Task: estimate the DFT (r2SCAN) result for the (0001) face of ilmenite NaBiO3 in R-3 (against: water).
Answer: ionization energy calculated with the slab's functional 6.09 eV and χ (same functional as the slab calculation) 4.37 eV

Q: What does r2SCAN+rVV10 give for the (0001) face of Cd2OCl2 in P-3m1?
A: The ionization energy calculated with the slab's functional is 7.91 eV and the χ (same functional as the slab calculation) is 6.14 eV.

Q: What does r2SCAN+rVV10 give for the (10-10) face of GaAlAsP in P3m1 (atoms: as cut)?
A: The ionization energy calculated with the slab's functional is 5.11 eV and the χ (same functional as the slab calculation) is 3.59 eV.

Task: estimate the r2SCAN+rVV10 result for the (01-18) surface of RbNaLi4Sb2 in R-3m.
Answer: ionization energy calculated with the slab's functional 3.06 eV and χ (same functional as the slab calculation) 2.01 eV